Calculated properties

RPBE on rescaled r²SCAN geometries predicts that the complex of two copper atoms replacing two ruthenium atoms in hexagonal Ru in P6₃/mmc, No. 194 (96-site supercell, 2.69 Å apart, on lattice sites 2.71 Å apart, sharing 4 host neighbours) (remark: the same calculation in r2SCAN missed its lab check on indium's pairs in Cu and Ag) has a binding energy (positive for attraction) of 0.198 eV.

PBEsol on rescaled r²SCAN geometries predicts that the As-As pair (As on Si's site) in NiSi in Pnma (MnP type structure, 96-site supercell, 2.80 Å apart, on lattice sites 2.65 Å apart, sharing 2 host neighbours) (remark: not checked against measurements) has a binding energy (positive for attraction) of 0.002 eV.

r2SCAN meta-GGA predicts that the Co-O pair (Co on Cu's site and interstitial O) in Cu in Fm-3m (108-site supercell) (remark: not checked against measurements; a lower filling of the d orbitals may be missing) has a maximum binding energy among the configurations examined (attraction positive) of 0.199 eV.

RPBE on rescaled r²SCAN geometries predicts that the defect pair of interstitial hydrogen and off-center fluorine substituting for molybdenum in cubic Mo in Im-3m, No. 229 (108-site supercell) (remark: not checked against measurements; may include binding to the vacancy beside F; the interaction reaches far, so further shells and periodic images may matter) has a maximum binding energy among the configurations examined (attraction positive) of 0.904 eV.